Calculated properties

compound & functional & remark & density of states within about 0.2 eV of the Fermi energy [states/eV per atom] & average electron speed at the Fermi level [10⁵ m/s] \\
\hline
cubic YSn₃ & PBEsol & doubtful & 0.485 & 7.195 \\